r2SCAN+rVV10//rev-vdW-DF2 run on the reaction NbHCp2* → NbCp2* + H* on Si-terminated NbSi2(10-12) (remark: this method puts whole depositions too far uphill) finished: reaction energy with each species adsorbed separately = -0.23 eV
rev-vdW-DF2 run on the reaction Si(CH3)2(N(C(CH3)(NCH3))(CH3))* → Si(CH3)(N(C(CH3)(NCH3))(CH3))* + CH3* on Ni(111) (remark: not checked against measurements) finished: reaction energy with each species adsorbed separately = 0.01 eV
RPBE//rev-vdW-DF2 run on transfer of one chlorine atom from SiCl3N(C(CH3)(NCH3))(CH3)* to the Si-terminated (011) face of RhSi (MnP structure, b < a < c) to leave SiCl2N(C(CH3)(NCH3))(CH3)* (remark: not checked against measurements; a lower, chelated state may have been missed) finished: reaction energy with each species adsorbed separately = -1.49 eV
optB88-vdW//rev-vdW-DF2 run on the reaction acac* → CH3C(O)CHC(CH2)O* + H* on Mo(111), acac: acetylacetonate (remark: not checked against measurements) finished: reaction energy with each species adsorbed separately = -0.38 eV
r2SCAN+rVV10//rev-vdW-DF2 run on the reaction chain-C6* → CCCCC* + C* on Al-terminated RuAl(100), chain-C6: a chain of bare carbon atoms (remark: not checked against measurements) finished: reaction energy with each species adsorbed separately = 0.64 eV
r2SCAN+rVV10 run on bare copper(111), reaction [C2H3O2]* + Hf(MeCp)2Me(OMe) → Me* + [C2H3O2]Hf(MeCp)2(OMe)* (Hf(MeCp)2Me(OMe) = methoxo(methyl)bis(methylcyclopentadienyl)hafnium) at a full inhibitor layer of acetic acid (bound by AcOH → C2H3O2* + ½ H2; 6.7 per nm²), less one molecule per cell,, 1.48 nm² cell (remark: not checked against measurements) finished: reaction energy from the separated reactants to the adsorbed products = -1.06 eV
rev-vdW-DF2//r2SCAN+rVV10 run on OH-terminated amorphous Al2O3 (7.2 OH nm⁻²), reaction [C6H13S]* + Mo(CO)6 → [C6H13S]Mo(CO)5* + CO at a full inhibitor layer of hexanethiol (bound by HexSH + OH* → C6H13S* + H2O; 4.5 per nm²), 1.11 nm² cell (remark: not checked against measurements; one patch of a glass that a learned potential made; the slab has a lower form) finished: reaction energy from the separated reactants to the adsorbed products = 1.43 eV, reaction energy including product desorption, relative to the separated reactants = 1.44 eV
r2SCAN+rVV10 run on amorphous SiO2 with 4.1 OH per nm², reaction O-H* + CoCp2 → O-Co(C5H5)* + CpH (CoCp2 = bis(cyclopentadienyl)cobalt) at a full inhibitor layer of (dimethylamino)trimethylsilane (bound by SiMe3(NMe2) + H* → SiC3H9* + C2H7N; 2.8 per nm²), 1.45 nm² cell (remark: not checked against measurements; a spectator ligand has slipped on or left its metal; one patch of a glass that a learned potential made; the slab has a lower form) finished: reaction energy from the separated reactants to the adsorbed products = 2.18 eV
optB88-vdW//r2SCAN+rVV10 run on OH-terminated amorphous HfO2 (6.7 OH nm⁻²), reaction O-H* + Hf(MeCp)2Me(OMe) → O-Hf(MeCp)2(OMe)* + CH4 (Hf(MeCp)2Me(OMe) = methoxo(methyl)bis(methylcyclopentadienyl)hafnium) at a full inhibitor layer of (dimethylamino)trimethylsilane (bound by SiMe3(NMe2) + H* → SiC3H9* + C2H7N; 2.5 per nm²), less one molecule per cell,, 1.19 nm² cell (remark: not checked against measurements; a spectator ligand has slipped on or left its metal; one patch of a glass that a learned potential made) finished: reaction energy from the separated reactants to the adsorbed products = -1.74 eV
r2SCAN+rVV10//rev-vdW-DF2 run on surface reaction Al(N(CH3)2)I2(ads) → AlI2(ads) + N(CH3)2(ads) on the Al termination of Al3Ti(110) (remark: this method puts whole depositions too far uphill) finished: reaction energy with each species adsorbed separately = 0.20 eV
r2SCAN+rVV10 run on silicon (111) with a full monolayer of OH, one on each top-layer atom, etch step (*Si)3Si(OH) + HBr(g) → (*Si)3SiBr + H2O(g) (HBr replacing OH), 1.15 nm² cell (remark: not checked against measurements) finished: energy of reaction for infinitely separated reactants and products = -0.29 eV, energy of reaction from infinitely separated reactants to surface-bound products prior to desorption = -0.53 eV, energy required to desorb the volatile reaction product = 0.24 eV
r2SCAN+rVV10//rev-vdW-DF2 run on reaction Ti(N(CH3)2)* + H* → Ti* + HN(CH3)2* on Si-terminated C49-TiSi2(021) (axes a < c < b) (remark: this method puts whole depositions too far uphill) finished: reaction energy with each species adsorbed separately = 0.77 eV
optB88-vdW//r2SCAN+rVV10 run on bare ruthenium(0001), reaction Hf(OtBu)4 → Hf(OtBu)3* + OtBu* (Hf(OtBu)4 = tetrakis(tert-butoxo)hafnium) at a full inhibitor layer of (dimethylamino)trimethylsilane (bound by SiMe3(NMe2) → SiC5H14N* + ½ H2; 1.9 per nm²), less one molecule per cell,, 1.57 nm² cell (remark: not checked against measurements) finished: reaction energy from the separated reactants to the adsorbed products = -0.32 eV
rev-vdW-DF2 run on reaction Si(CH3)(N(C(CH3)(NCH(CH3)2))(CH(CH3)2))* → iPr-amd* + SiCH3* on Co(0001), iPr-amd: N,N'-diisopropylacetamidinate (remark: not checked against measurements) finished: reaction energy with each species adsorbed separately = -0.21 eV
r2SCAN on r2SCAN+rVV10 geometries run on phosphosilicate glass with one P to eight Si (modelled as Si32P4O74), reaction Si-O + HBr → Si-Br + H-O of one molecule with one Si-O bond, at one 1.61 Å bond picked as typical, with the attacked Si bonded to 4 O, and the leaving O to 2 Si at an angle of 162° to the bond (remark: the same calculation in r2SCAN+rVV10 missed its lab check on reaction energies; the glass is a bond-switching model; the attacked bond doesn't fully break) finished: reaction energy relative to the gas-phase molecule and the pristine glass (negative = exothermic) = 1.64 eV
r2SCAN+rVV10//rev-vdW-DF2 run on SiCl2I(ads) → SiCl2(ads) + I(ads) on tetragonal MoSi2(110) (Mo/Si termination) (remark: not checked against measurements) finished: reaction energy with each species adsorbed separately = 0.04 eV